First-principles data

Calculations on Ca2ZrTiO6 (Fm-3m) with HSE06 yield a theoretical smallest direct gap of 4.064 eV.
Calculations on Hf6NbC4N3 (R3m) with PBEsol yield a density of states within about 0.4 eV of the Fermi level of 0.218 states/eV per atom.